DFT results

With DFT (r2SCAN), we obtain for Bi2FeGaO6 (R3) a ΔH_f of -1.55 eV/atom.